Simulation summary

Calculations on neutral germanium on the cadmium site in Cd2 Ge1 Se4 (I-42m) (35-atom host supercell, chemical potentials taken from the elemental phases) with r2SCAN+SOC (remark: doubtful: it includes the strain energy of another functional's geometry) yield a defect formation enthalpy ΔHf of 1.9 eV.
Calculations on a neutral chlorine interstitial in Br2 Cl4 Cs2 Sn1 (I4/mmm) (36-atom host supercell, chemical potentials taken from the elemental phases) with r2SCAN+D3(BJ) (remark: doubtful: it includes the strain energy of another functional's geometry) yield a defect formation enthalpy ΔHf of 1.2 eV.
Calculations on a neutral In vacancy (site 3 of 3) in In5Sn3 (P4/mmm) (32-atom cell, Sn-rich) with SOGGA11 (remark: doubtful: it includes the strain energy of another functional's geometry) yield a defect formation enthalpy ΔHf of 0.2 eV.
Calculations on a neutral aluminum interstitial in Al4 Ir3 La2 Pd1 (P-4m2) (40-atom host supercell, chemical potentials taken from the elemental phases) with r2SCAN+SOC (remark: doubtful: it includes the strain energy of another functional's geometry) yield a defect formation enthalpy ΔHf of 2.3 eV.
With r2SCAN meta-GGA, we obtain for neutral palladium on the tantalum site in Pd1 Ta1 Zn2 (P4/mmm) (32-atom host supercell, chemical potentials taken from the elemental phases) a defect formation enthalpy ΔHf of -0.3 eV.
With r2SCAN+D3(BJ), we obtain for a neutral Zn vacancy (site 1 of 3) in HgZn5Te6 (R3) (24-atom cell, from the pure elements) a defect formation enthalpy ΔHf of 2.5 eV.
Calculations on a neutral cobalt vacancy defect (site 3 of 3) in Co7 Nb3 Ti3 (R3m) (52-atom host supercell, chemical potentials taken from the elemental phases) with DFT (PBEsol) yield a defect formation enthalpy ΔHf of 2.4 eV.
With HSE06 hybrid DFT, we obtain for a neutral lanthanum vacancy defect (site 3 of 4) in La9 Sc1 Sn2 (P4/mmm) (24-atom host supercell, chemical potentials taken from the elemental phases) (remark: doubtful: it includes the strain energy of another functional's geometry) a defect formation enthalpy ΔHf of 1.0 eV.
Calculations on a neutral C interstitial in V4C3 (Cmmm) (28-atom cell, C-rich) with r2SCAN meta-GGA yield a defect formation enthalpy ΔHf of -1.0 eV.
With r2SCAN meta-GGA, we obtain for a neutral V vacancy in VMoP2 (P-3m1) (36-atom cell, from the pure elements) a defect formation enthalpy ΔHf of 2.8 eV.
With r2SCAN meta-GGA, we obtain for neutral palladium on the scandium site in Cr2 Pd9 Sc1 (P4/mmm) (48-atom host supercell, chemical potentials taken from the elemental phases) (remark: not the ground state) a defect formation enthalpy ΔHf of 3.3 eV.
With HSE06 hybrid DFT, we obtain for a neutral tantalum vacancy defect (site 4 of 5) in C1 N5 Ta5 V1 (P3m1) (48-atom host supercell, chemical potentials taken from the elemental phases) (remark: doubtful: it includes the strain energy of another functional's geometry) a defect formation enthalpy ΔHf of 4.4 eV.